DFT results

cubic perovskite SrFeO3 in Pm-3m by r2SCAN+rVV10 => density of states N(E) averaged over approximately E_F ± 0.4 eV 0.171 states/eV per atom, electron spin polarization in an energy window around E_F 3.83 %, maximum site-projected spin moment 3.226 μ_B; vs measured: ordered moment 2.7 μB (cubic perovskite, for Fe, spiral order, near-stoichiometric oxygen)
Zr2TaGe2 in P4/mbm, neutral Zr vacancy, 40-atom simulation cell by r2SCAN+D3(BJ) => density of states N(E) averaged over approximately E_F ± 0.4 eV 0.490 states/eV per atom
Ta2MoN3 in Pmc21, neutral N vacancy (next to 4 Mo and 1 Ta), 24-atom simulation cell by r2SCAN => density of states N(E) averaged over approximately E_F ± 0.4 eV 0.300 states/eV per atom
Ga2AlN2As in Pm, neutral Al antisite on the Ga site (site 3 of 4), 24-atom simulation cell by r2SCAN => density of states N(E) averaged over approximately E_F ± 0.4 eV 0.065 states/eV per atom